Calculations on the reaction N-H* + MoO2Cl2 → N-MoO2Cl* + HCl at a full inhibitor layer of butyltrihydroxysilane (bound by Si(nBu)(OH)3 + NH2* → SiC4H11O3* + NH3; 3.4 per nm²) on amorphous Si₃N₄, surface groups: 4.3 NH₂/nm² + 4.3 NH/nm² (1.16 nm² of surface per supercell) with ωB97M-V//r²SCAN+rVV10 (remark: not checked against measurements; its edge-sharing tetrahedra may be unusually reactive; one patch of a glass that a learned potential made; other bonds change too; the separated products may be too high; the slab has a lower form) yield an overall reaction energy, separated reactants to separated products of 1.46 eV.
With optB88-vdW//rev-vdW-DF2, we obtain for the reaction C2H5* → CH3CH* + H* on Al-terminated θ-CuAl2(001) (remark: not checked against measurements) a ΔEr (each adsorbed species calculated separately) of 0.05 eV.
With r²SCAN+rVV10, we obtain for the reaction Si-O + HF → Si-F + H-O of one molecule with one Si-O bond in glassy SiO_x at x = 1.5 (Si₄₄O₆₆ structural model) (cleavage of one 1.66 Å bond selected for a low-lying TS, attacked Si coordinated to 3 O and 1 Si, departing O to 2 Si, bond angle 121° at that O) (remark: this method missed its lab check on reaction energies; the glass is a bond-switching model) an energy change on reaction, starting from the free gas and the gas-free glass (negative when favoured) of -0.43 eV.
With ωB97M-V//r²SCAN+rVV10, we obtain for the reaction [CH3O3S]* + Ru(tmm)(CO)3 → [CH3O3S]Ru(tmm)(CO)2* + CO (Ru(tmm)(CO)3 = tricarbonyl(trimethylenemethane)ruthenium) at a full inhibitor layer of methanesulfonic acid (bound by MeSO3H + OH* → CH3SO3* + H2O; 3.4 per nm²) on amorphous SiO₂ with 4.1 OH per 100 Å² of surface (1.45 nm² of surface per supercell) (remark: not checked against measurements; one patch of a glass that a learned potential made; the slab has a lower form) a ΔE_rxn (separated reactants → adsorbed products) of 1.06 eV and an overall reaction energy, separated reactants to separated products of 1.15 eV.
With rev-vdW-DF2, we obtain for the reaction CH3OH* → CH2OH* + H* on Ir(111) precovered with 3.9 F per nm² (1.03 nm² cell) (remark: not checked against measurements) a ΔEr (each adsorbed species calculated separately) of -0.03 eV.
Calculations on the elementary step AlHF₂* + * → AlF₂* + H* on W(110) with r²SCAN+rVV10//rev-vdW-DF2 (remark: this method puts whole depositions too far uphill) yield a ΔEr (each adsorbed species calculated separately) of -0.10 eV.
With RPBE//rev-vdW-DF2, we obtain for the elementary step SiCl₂* + * → SiCl* + Cl* on Mo(111) (remark: not checked against measurements) a ΔEr (each adsorbed species calculated separately) of -1.30 eV.
With optB88-vdW//rev-vdW-DF2, we obtain for the reaction SiH4* → SiH3* + H* on Rh(111) precovered with 1.9 acac per nm² (1.57 nm² cell, acac: acetylacetonate) (remark: not checked against measurements; an adsorbed state may be short-lived; it may split as it lands) a ΔEr (each adsorbed species calculated separately) of -1.57 eV.
With RPBE//rev-vdW-DF2, we obtain for decomposition of adsorbed AlH(CH₃)Br to adsorbed AlHBr and adsorbed CH₃ on Al/Sc-terminated Al₃Sc(111) (remark: this method puts whole depositions too far uphill) a ΔEr (each adsorbed species calculated separately) of 0.17 eV.
With r²SCAN+rVV10//rev-vdW-DF2, we obtain for the reaction SiN(CH3)2* + H* → HN(CH3)2* + Si* on Si-terminated CoSi2(111) (remark: not checked against measurements) a ΔEr (each adsorbed species calculated separately) of 0.31 eV.
With rev-vdW-DF2, we obtain for the reaction CHCH2CH2C* → CCH2CH2C* + H* on Ru(0001) (remark: not checked against measurements) a ΔEr (each adsorbed species calculated separately) of -0.45 eV.
Calculations on loss of one H atom from adsorbed CNH to the surface, forming CN* and H*, on Si-terminated TiSi₂ (C54) (111) with optB88-vdW//rev-vdW-DF2 (remark: not checked against measurements; the surface itself rearranges) yield a ΔEr (each adsorbed species calculated separately) of 0.00 eV.
With RPBE//rev-vdW-DF2, we obtain for the reaction Mo((CH3)3CN)2(N(CH3)2)2* → Mo((CH3)3CN)2(CH3NCH2)(N(CH3)2)* + H* on Si-terminated hexagonal MoSi2(10-11) (remark: this method puts whole depositions too far uphill) a ΔEr (each adsorbed species calculated separately) of -0.39 eV.
With r²SCAN+rVV10//rev-vdW-DF2, we obtain for decomposition of adsorbed CH₃N(CH₃)NH to adsorbed N(CH₃)₂ and adsorbed NH on N/Ti-terminated TiN(100) (remark: not checked against measurements) a ΔEr (each adsorbed species calculated separately) of -0.61 eV.
With r²SCAN+rVV10, we obtain for the reaction Si-N + HF → Si-F + H-N of one molecule with one Si-N bond in hydrogenated amorphous silicon carbonitride (SiCN:H) with 39% H (modelled as Si36N22C28H54) (at one 1.77 Å bond picked for a low transition state, with the attacked Si bonded to 1 H and 3 N, and the leaving N to 1 H and 2 Si at angles of 114° and 126° to the bond) (remark: this method missed its lab check on reaction energies; the glass is a bond-switching model) an energy change on reaction, starting from the free gas and the gas-free glass (negative when favoured) of -1.15 eV.
Calculations on the reaction CH3NH* → CH3N* + H* on Si-terminated tetragonal WSi2(112) with rev-vdW-DF2 (remark: not checked against measurements) yield a ΔEr (each adsorbed species calculated separately) of -0.14 eV.
Calculations on the reaction Cl* + H* → HCl(g) (recombinative desorption) at the two atoms of one dimer (Si-Cl and Si-H) on Si₀.₂₅Ge₀.₇₅(001) 2×1 surface with spectator H adatoms away from the reaction site (slab model with a 2.51 nm² lateral cell) with RPBE//r²SCAN+rVV10 (remark: not checked against measurements; one random arrangement of the alloy) yield a reaction energy with products at infinite separation of 2.42 eV, a reaction energy ΔE before by-product desorption, products adsorbed of 2.38 eV and a product desorption energy of 0.04 eV.
Calculations on the etch step (*Ge)SiCl3 + *Ge-Cl → *Ge-*Ge + SiCl4(g) (SiCl4 leaving, with a neighbour's Cl; once the site has reacted with 2 Cl2; Ge in place of three of the site's Si neighbours) on dimer-reconstructed Si(100)-(2×1) surface with each dimer atom capped by one Cl (periodic surface cell, 1.18 nm² in area) with HSE06-D3(BJ)//r²SCAN+rVV10 with a ωB97M-V cluster correction (remark: r2SCAN+rVV10 missed its lab check on desorption; includes the strain of a crowded layer; other bonds change too) yield an overall reaction energy to the desorbed products of -0.66 eV.
Calculations on CH₂NH₂ dissociation into CH₂ and NH₂ on the Si-terminated (011) surface of IrSi (lattice axes b < a < c) with optB88-vdW//rev-vdW-DF2 (remark: not checked against measurements) yield a ΔEr (each adsorbed species calculated separately) of -0.44 eV.
Calculations on the reaction cyclo[CH(SiI)CHCHCHCH]* → (Cp)* + SiI* on Ni/Si-terminated NiSi(111) with r²SCAN+rVV10//rev-vdW-DF2 (remark: not checked against measurements) yield a ΔEr (each adsorbed species calculated separately) of -1.05 eV.
Calculations on the reaction AlClF2* → AlF2* + Cl* on Al/Ir-terminated IrAl(110) with r²SCAN+rVV10//rev-vdW-DF2 (remark: this method puts whole depositions too far uphill) yield a ΔEr (each adsorbed species calculated separately) of 0.06 eV.
Calculations on the reaction Ga-O + HF → Ga-F + H-O of one molecule with one Ga-O bond in amorphous InGaZnO4 (mean over 3 typical bonds) with r²SCAN on r²SCAN+rVV10 geometries (remark: the same calculation in r2SCAN+rVV10 missed its lab check on reaction energies; a learned potential made the glass; the search is unsure in glasses with a metal; many such bonds gave no path; at some sites the attacked bond doesn't fully break; at some sites it includes a lasting rearrangement of the glass) yield an energy change on reaction, starting from the free gas and the gas-free glass (negative when favoured) of -0.26 eV.
With r²SCAN+rVV10//rev-vdW-DF2, we obtain for the reaction Ta(C₂H₅)Cl₄* + H* → TaCl₄* + C₂H₆* on Al-terminated Al₃Ta(110) (remark: this method puts whole depositions too far uphill; the program warned about an electronic state) a ΔEr (each adsorbed species calculated separately) of -1.39 eV.
Calculations on the reaction Ni(CH3CH(CH2)NCHCHNCH(CH3)CH3)* → Ni* + CH3CH(CH2)NCHCHNCH(CH3)CH3* on Ni-terminated δ-Ni2Si(100) (axes b < a < c) with r²SCAN+rVV10//rev-vdW-DF2 (remark: this method puts whole depositions too far uphill) yield a ΔEr (each adsorbed species calculated separately) of 0.39 eV.
With rev-vdW-DF2, we obtain for the reaction Al(N(CH3)2)(EtCp)* → Al(EtCp)* + N(CH3)2* on Al/Co-terminated CoAl(110) (remark: this method puts whole depositions too far uphill) a ΔEr (each adsorbed species calculated separately) of 0.13 eV.
With r²SCAN+rVV10, we obtain for the reaction O-H* + Ru(tmm)(CO)3 → O-Ru(CO)3(tmm·H)* (Ru(tmm)(CO)3 = tricarbonyl(trimethylenemethane)ruthenium) at a full inhibitor layer of butanethiol (bound by BuSH + OH* → C4H9S* + H2O; 2.7 per nm²) on amorphous TiO2 with 4.1 OH per nm² (1.46 nm² cell) (remark: not checked against measurements; a surface atom is drawn up, over an unknown barrier; one patch of a glass that a learned potential made) a ΔE_rxn (separated reactants → adsorbed products) of -0.36 eV.
With r²SCAN+rVV10, we obtain for the reaction Si-O + HF → Si-F + H-O of one molecule with one Si-O bond in glassy SiO_x at x = 1.75 (Si₄₀O₇₀ structural model) (one typical bond, r = 1.62 Å, θ(Si–O–Si) = 125°, nearest neighbors of attacked Si: 4 O, of leaving O: 2 Si) (remark: this method missed its lab check on reaction energies; the glass is a bond-switching model; the attacked bond doesn't fully break) an energy change on reaction, starting from the free gas and the gas-free glass (negative when favoured) of 0.24 eV.
With r²SCAN+rVV10, we obtain for the reaction C4H12NOSi* + H2 → C4H13NOSi + H* at a full inhibitor layer of bis(dimethylamino)dimethylsilane (bound by SiMe2(NMe2)2 + H* → SiC4H12N* + C2H7N; 1.8 per nm²) on amorphous Al₂O₃ with 7.2 OH per 100 Å² of surface (1.11 nm² of surface per supercell) (remark: this method missed its lab check on layers' densities and losses; one patch of a glass that a learned potential made; the slab has a lower form) a ΔE_rxn (separated reactants → adsorbed products) of 1.76 eV, an overall reaction energy, separated reactants to separated products of 2.37 eV and a by-product desorption energy of 0.61 eV.
Calculations on the reaction Cu(acac)* → Cu* + acac* on Cu(111) (acac: acetylacetonate) with rev-vdW-DF2 (remark: this method puts whole depositions too far uphill) yield a ΔEr (each adsorbed species calculated separately) of 0.56 eV.
Calculations on the etch step H(g) → H (on its neighbour Si), with the surface's Ge-Si parted (the first reaction of H• near the Ge-Si back bond of (*Si)2GeF2; once the site has reacted with 1 F2) on F-terminated Si₀.₅Ge₀.₅(100)-(2×1) surface with one F per dimer atom (at a site where one Si atom starts bonded to Si at 2.35, Ge at 2.39, Ge at 2.39, Ge at 2.40 Å, 1.22 nm² cell) with HSE06-D3(BJ)//r²SCAN+rVV10 with a ωB97M-V cluster correction (remark: not checked against measurements; one random arrangement of the alloy) yield a ΔE_rxn (separated reactants → product) of -0.96 eV.
Calculations on the surface reaction CCHCHCC(ads) → CHCHCC(ads) + C(ads) on Mo/N-terminated β-Mo₂N(001) with RPBE//rev-vdW-DF2 (remark: not checked against measurements) yield a ΔEr (each adsorbed species calculated separately) of -0.31 eV.
With r²SCAN+rVV10//rev-vdW-DF2, we obtain for surface decomposition of CH₃NH₂* to CH₂NH₂* + H* on the Al termination of RuAl(100) (remark: not checked against measurements; the program warned about an electronic state) a ΔEr (each adsorbed species calculated separately) of 0.27 eV.